First-principles data

At the r²SCAN on HSE06 geometries level, S on N's site next to a vacancy of N in BN (F-43m) (charge +1, spin 1/2, about Cs symmetry, nucleus: B with 3 N at 1.54 to 1.66 Å and 1 B at 2.00 Å, 2.71 Å from the atom with the most spin) (remark: a lower, rearranged state exists; in a test radical the isotropic part was over 25% off the all-electron value) shows an isotropic ¹¹B hyperfine coupling a of 70.7 MHz and an axial ¹¹B hyperfine coupling b (A∥ = a + 2b) of 9.98 MHz.